Calculated properties

C vacancy near the interface of nitrided SiO2 on the polar faces of 4H-SiC, 3.8 Å into the 4H-SiC from interface 1, the Si face, (0001), of 4H-SiC against nitrided SiO2, at a site bonded to 4 Si by r2SCAN (remark: one site in one model; the same calculation in HSE06 missed its lab check) → U_eff = E(q+1) + E(q−1) − 2E(q) at q = +1 0.28 eV, U_eff = E(q+1) + E(q−1) − 2E(q) at q = 0 0.85 eV, U_eff = E(q+1) + E(q−1) − 2E(q) at q = -1 -0.10 eV